Calculated properties

| Crystal | Space group | Case | Theory | Remark | Result |
|---|---|---|---|---|---|
| Ti6VMoC4 | R3m, No. 160 | - | SOGGA | - | average DOS within approximately ±0.4 eV of the Fermi level 0.740 states/eV per atom |
| NiAu3In8 | Pm-3m, No. 221 | - | rSCAN | - | average DOS within approximately ±0.4 eV of the Fermi level 0.351 states/eV per atom |
| inverse spinel iron(II,III) oxide | - | - | HSE06 | - | average DOS within approximately ±0.4 eV of the Fermi level 0.227 states/eV per atom; DOS spin polarization near EF -100 % |
| Ta2VC3 | P4/mmm, No. 123 | - | GGA-PBEsol | - | average DOS within approximately ±0.4 eV of the Fermi level 0.437 states/eV per atom; polycrystalline shear modulus in the Voigt-Reuss-Hill approximation 223.2 GPa; Young's modulus (Voigt–Reuss–Hill average) 546.6 GPa; elastic constant C11 622.8 GPa; elastic constant C12 250.3 GPa; elastic constant C13 130.0 GPa |
| Zr2GaC | C2/m, No. 12 | - | r²SCAN | - | average DOS within approximately ±0.4 eV of the Fermi level 0.345 states/eV per atom |
| CaLa2SnN | P4/mmm | - | HSE06 | - | average DOS within approximately ±0.4 eV of the Fermi level 0.366 states/eV per atom |
| NbW2Mo9 | Immm, No. 71 | -1.5% biaxial strain in the (010) plane | AM05 | - | average DOS within approximately ±0.4 eV of the Fermi level 0.573 states/eV per atom |
| Rh3NiAl2 | P4/mmm, No. 123 | - | GGA-PBEsol | - | average DOS within approximately ±0.4 eV of the Fermi level 0.821 states/eV per atom; DOS spin polarization near EF -44.60 %; highest phonon frequency at q = 0 for the cell used in the calculation 370.9 1/cm; largest atomic spin magnetic moment 0.893 μ_B |
| SrCa3Mg6Ga2 | R3m | - | rMS-RPBEl | - | average DOS within approximately ±0.4 eV of the Fermi level 0.614 states/eV per atom; E_mix (ref. Ca2Mg3Ga and Sr2Mg3Ga, both R-3m) 2.276 meV per atom |
| Ti6InBi | P-6m2, No. 187 | - | SCAN | - | average DOS within approximately ±0.4 eV of the Fermi level 1.201 states/eV per atom |
| CaInSn4 | C2/m, No. 12 | - | r²SCAN | doubtful: it relaxed to a cell whose proportions differ from the given one's by over 8% | average DOS within approximately ±0.4 eV of the Fermi level 0.416 states/eV per atom; highest phonon frequency at q = 0 for the cell used in the calculation 160.9 1/cm |
| Pd2Ni4Zn5Cd | I4/mmm | - | HSE06 | - | average DOS within approximately ±0.4 eV of the Fermi level 0.258 states/eV per atom; E_mix (ref. PdNi2Zn3 and PdNi2Cd3, both P4/mmm) 19.07 meV per atom |
| Nb9Fe2Ru | C2/m, No. 12 | - | HSE06 | - | average DOS within approximately ±0.4 eV of the Fermi level 0.469 states/eV per atom |
| Ti6Nb2VZn3 | Cmmm, No. 65 | -2.4% biaxial strain in the (001) plane | SOGGA11 | - | average DOS within approximately ±0.4 eV of the Fermi level 1.345 states/eV per atom; E_strain 7.484 meV per atom; mean in-plane stress σ∥ (positive = tensile) -2.951 GPa |
| Ti4MoWAl6 | C2/m, No. 12 | - | r2SCAN+D3(BJ)-ATM | - | average DOS within approximately ±0.4 eV of the Fermi level 0.575 states/eV per atom |
| HfTi5C6 | P-3m1, No. 164 | - | GGA-PBEsol | - | average DOS within approximately ±0.4 eV of the Fermi level 0.161 states/eV per atom; polycrystalline shear modulus in the Voigt-Reuss-Hill approximation 186.1 GPa; Young's modulus (Voigt–Reuss–Hill average) 451.4 GPa; elastic constant C11 503.6 GPa; elastic constant C12 136.3 GPa; elastic constant C13 147.0 GPa |
| AuSn | I4/mmm, No. 139 | - | optB88-vdW | - | average DOS within approximately ±0.4 eV of the Fermi level 0.494 states/eV per atom |
| Sc6AlGaSi4 | C2/m, No. 12 | +1.6% biaxial strain in the (001) plane, other dimensions held | GGA-PBEsol | - | average DOS within approximately ±0.4 eV of the Fermi level 0.571 states/eV per atom; E_strain 7.414 meV per atom; mean in-plane stress σ∥ (positive = tensile) 3.890 GPa |
| Hf2V4CN5 | P3m1 | on the lattice of Hf2Ti4CN5 | GGA-PBEsol | - | average DOS within approximately ±0.4 eV of the Fermi level 0.672 states/eV per atom |
| SrCu2Si2 | Fmmm, No. 69 | - | GGA-PBEsol | - | average DOS within approximately ±0.4 eV of the Fermi level 0.341 states/eV per atom; polycrystalline shear modulus in the Voigt-Reuss-Hill approximation 60.99 GPa; Young's modulus (Voigt–Reuss–Hill average) 150.6 GPa; Poisson's ratio (Hill) 0.234; isotropic aggregate VP 5.744 km/s; transverse acoustic velocity vT in polycrystalline form 3.383 km/s |
| Ga4AlInN2As4 | P1 | - | r2SCAN+rVV10 | - | average DOS within approximately ±0.4 eV of the Fermi level 0.036 states/eV per atom |
| Fe4BiAs | Imma, No. 74 | - | LDA | - | average DOS within approximately ±0.4 eV of the Fermi level 0.711 states/eV per atom; DOS spin polarization near EF -32.96 %; largest atomic spin magnetic moment 2.874 μ_B |
| ScZrRuCu | Imm2, No. 44 | - | LDA | - | average DOS within approximately ±0.4 eV of the Fermi level 0.699 states/eV per atom |
| BaCaCu4Si4N2 | Cmmm, No. 65 | - | OFR2 | - | average DOS within approximately ±0.4 eV of the Fermi level 0.297 states/eV per atom |
| Ta2TiSi3C6 | P3m1, No. 156 | - | HISS | - | average DOS within approximately ±0.4 eV of the Fermi level 0.240 states/eV per atom; polycrystalline shear modulus in the Voigt-Reuss-Hill approximation 99.82 GPa; Young's modulus (Voigt–Reuss–Hill average) 260.5 GPa; elastic constant C11 413.6 GPa; elastic constant C12 139.8 GPa; elastic constant C13 122.5 GPa |
| Mg4Pt3AuGa2 | C2 | - | r2SCAN+rVV10 | - | average DOS within approximately ±0.4 eV of the Fermi level 0.299 states/eV per atom |
| Zr3Au6Fe2Co | C2/m, No. 12 | - | HSE06 | - | average DOS within approximately ±0.4 eV of the Fermi level 0.344 states/eV per atom; polycrystalline shear modulus in the Voigt-Reuss-Hill approximation 68.26 GPa; Young's modulus (Voigt–Reuss–Hill average) 181.0 GPa; Poisson's ratio (Hill) 0.326; isotropic aggregate VP 4.370 km/s; transverse acoustic velocity vT in polycrystalline form 2.221 km/s |
| Y2LuCd3 | P-3m1, No. 164 | - | LDA | - | average DOS within approximately ±0.4 eV of the Fermi level 0.912 states/eV per atom |
| Y2ZrScP2 | Immm, No. 71 | - | r²SCAN | - | average DOS within approximately ±0.4 eV of the Fermi level 0.968 states/eV per atom; highest phonon frequency at q = 0 for the cell used in the calculation 280.8 1/cm; E_mix (ref. YScP and YZrP, both I4/mmm) 26.66 meV per atom |
| Co6Zn3Si2Ge | Cmmm | -2% biaxial strain in the (001) plane | r²SCAN | - | average DOS within approximately ±0.4 eV of the Fermi level 0.490 states/eV per atom; E_strain 2.504 meV per atom; mean in-plane stress σ∥ (positive = tensile) -2.245 GPa |
| Nb2VAl3 | C2/m | - | LDA | - | average DOS within approximately ±0.4 eV of the Fermi level 0.631 states/eV per atom |
| NiGe (nickel germanide) | Pm-3m, No. 221 | - | AM05 | - | average DOS within approximately ±0.4 eV of the Fermi level 0.507 states/eV per atom |